DFT-LDA gives a neutral Ca(i) center in BCaFe (space group P4/nmm) (24 atoms per supercell, pure elements as reference) (remark: doubtful: it includes the strain energy of another functional's geometry) an E_f of 1.99 eV.
optB88-vdW predicts that the (100) facet of MnPdSi2Y (space group I-4m2) (film thickness 4.0 Å) (remark: doubtful) has a spin polarization ratio near the Fermi energy of -18.36 %.
SevenNet-0 (machine-learned potential) predicts that Cl6MgRbRh (space group P312) has a Voigt–Reuss–Hill shear modulus of 8.09 GPa, a modulus of elasticity (Hill average) of 21.15 GPa, a c11 of 42.15 GPa, a c12 of 18.56 GPa, a c13 of 11.17 GPa and a c33 of 17.70 GPa.
DFT (PBEsol) gives the (11-20) facet of AgAu2Zn (space group R-3m) (film thickness 7.2 Å) a work function of 4.65 eV.
HSE06 hybrid DFT predicts that the (11-20) surface of CsLaTe2 (space group R-3m) (11.7 Å film) has a computed electronic band gap of 2.05 eV.
HSE06 hybrid DFT gives the (100) facet of CoSn4 (space group P4/nbm) (film thickness 9.3 Å) (remark: doubtful: it includes the strain energy of another functional's geometry) a surface energy of 0.90 J m-2.
r²SCAN+rVV10 predicts that Ru substituting for Fe (site 1 of 3) in FeGa (space group R-3m) (1 in 13) has an electronic DOS in a window of about ±0.4 eV centered on the Fermi energy of 0.471 states/eV per atom, a spin polarization ratio near the Fermi energy of -50.51 % and a highest spin magnetic moment among all atomic sites of 2.837 Bohr magnetons.
r2SCAN meta-GGA predicts that a neutral Tl(Sn) center in Cu2Se4SnTl2 (space group Fmm2) (36 atoms per supercell, pure elements as reference) has an E_f of 0.76 eV.
r2SCAN meta-GGA predicts that the (11-20) facet of B4YZr (space group P6/mmm) (film thickness 8.0 Å) has an average distance from each atom to its closest neighbor of 2.029 Å, a film thickness (nucleus to nucleus) of 6.972 Å and a shortest interatomic distance d_min of 1.669 Å.
BEEF-vdW gives a neutral v(Si) center (site 3 of 3) in Co2Ge5Ni2Si3 (space group Cm) (36-atom simulation cell) an electronic DOS in a window of about ±0.4 eV centered on the Fermi energy of 0.349 states/eV per atom.
r2SCAN meta-GGA gives the (110) facet of Cs2H6IrK (space group Fm-3m) (film thickness 9.3 Å) an ionisation energy of 3.51 eV.
HSE06 hybrid DFT gives a B(Al) center in AlO3Y (space group Pnma) (1 of 8 replaced) a cell length a of 5.418 Å, a unit-cell parameter b of 7.362 Å, a cell length c of 5.133 Å, a mean dopant–neighbour distance over the 6 closest atoms of 2.063 Å and a volumetric strain based on volume per atom of 1.056 %.